{"compound": "orthorhombic intermetallic NbCuSn(010) surface", "space_group": "Pnma, no. 62", "system": "5.8 Å slab", "method": "r2SCAN+D3(BJ)-ATM", "WF [eV]": 4.62}
{"compound": "orthorhombic yttrium silicide (Y₃Si)", "space_group": "Pnma, no. 62", "system": "(010) facet, 9.0 Å slab", "method": "LDA", "WF [eV]": 3.08}
{"compound": "tetragonal calcium magnesium phosphide (CaMgP)", "space_group": "I4/mmm, no. 139", "system": "(100) facet, 6.1 Å slab", "method": "TASK", "WF [eV]": 2.87}
{"compound": "orthorhombic Ag₂ClF₂(001) surface", "space_group": "Fddd, no. 70", "system": "4.7 Å slab", "method": "PBEsol", "WF [eV]": 6.48}
{"compound": "half-Heusler CaAuBi(110) surface", "system": "19.4 Å slab", "method": "r2SCAN-L", "WF [eV]": 3.41}
{"compound": "monoclinic intermetallic TiPt₂Zn₂(100) surface", "space_group": "C2/m, no. 12", "system": "9.2 Å slab", "method": "vdW-DF-C09", "WF [eV]": 3.80}
{"compound": "trigonal intermetallic V₂Ru(101̄1) surface", "space_group": "P3̄m1, no. 164", "system": "10.7 Å slab", "method": "r2SCAN+D3(BJ)", "WF [eV]": 3.94}
{"compound": "cubic intermetallic LiTaIrAl(110) surface", "space_group": "F4̄3m, no. 216", "system": "10.8 Å slab", "method": "PBEsol", "WF [eV]": 3.84}
{"compound": "tetragonal intermetallic Rh₈Pt(100) surface", "space_group": "I4/mmm, no. 139", "system": "8.1 Å slab", "method": "r2SCAN", "WF [eV]": 4.37}
{"compound": "orthorhombic intermetallic Mg₂ScSn₃(010) surface", "space_group": "Cmmm, no. 65", "system": "14.3 Å slab", "method": "HSE06", "WF [eV]": 3.80}
{"compound": "hexagonal intermetallic Y₃PtIn₅(101̄0) surface", "space_group": "P6̄2m, no. 189", "system": "19.2 Å slab", "method": "r2SCAN+SOC", "WF [eV]": 3.71}
{"compound": "trigonal HfTaCN(112̄0) surface", "space_group": "P3m1, no. 156", "system": "7.7 Å slab", "method": "HSE06", "WF [eV]": 3.89}
{"compound": "LaAlGe", "system": "(110) film, about 8 Å thick, with Zn for the outermost Al", "method": "PBEsol", "WF [eV]": 3.37}
{"compound": "ordered PtS₀.₅Se₀.₇₅Te₀.₇₅", "system": "substitutional bromine impurity at the tellurium site (BrTe) (site 1 of 3) in a sheet, 1 out of 6", "method": "r2SCAN+D3(BJ)", "remark": "doubtful", "WF [eV]": 4.20}
{"compound": "rhombohedral intermetallic Fe₂CoNi₂(0001) surface", "space_group": "R3̄m, no. 166", "system": "10.1 Å slab", "method": "PBEsol", "WF [eV]": 5.03}
{"compound": "TaNb2O6", "space_group": "P42/mnm", "system": "(101) surface, 8.6 Å film", "method": "r2SCAN", "WF [eV]": 4.27}
{"compound": "Co2Pd2Ni3", "space_group": "Imm2", "system": "(100) surface, 6.4 Å film", "method": "PBEsol", "WF [eV]": 4.58}
{"compound": "trigonal barium lanthanum selenide (BaLa₂Se₃)", "space_group": "P3̄m1, no. 164", "system": "(101̄0) facet, 7.5 Å slab", "method": "r2SCAN+rVV10", "WF [eV]": 3.34}
{"compound": "YMnAu4", "space_group": "P4/mmm", "system": "(110) surface, 7.5 Å film", "method": "PBEsol", "WF [eV]": 4.19}
{"compound": "tetragonal intermetallic Y₂PdGa(110) surface", "space_group": "P4/mmm, no. 123", "system": "9.9 Å slab", "method": "r2SCAN", "WF [eV]": 3.45}
{"compound": "TaMo6", "space_group": "I4/mmm", "system": "(100) surface, 4.7 Å film", "method": "r2SCAN+SOC", "WF [eV]": 3.75}
{"compound": "strontium silver germanide (Sr₂Ag₂Ge)", "system": "thin film exposing the (010) face, about 12 Å thick, orientation given in the ordered crystal's axes, with cadmium in place of the outermost silver", "method": "HSE06", "WF [eV]": 2.95}
{"compound": "monoclinic platinum silver oxide (PtAgO₂)", "space_group": "C2/m, no. 12", "system": "(010) facet, 7.7 Å slab", "method": "HSE06", "WF [eV]": 5.33}
{"compound": "tetragonal intermetallic RuNi₂Ga₃(101) surface", "space_group": "P4/mmm, no. 123", "system": "8.4 Å slab", "method": "BEEF-vdW", "WF [eV]": 4.71}